First-principles data

Within r2SCAN, monoclinic SrCa5O6 (space group C2/m) (remark: doubtful) is found to have a mean electron effective mass of 0.56 electron masses.
Ge2SeTe (space group Pmc21) was studied in SCAN, where its mean electron effective mass equals 0.22 electron masses.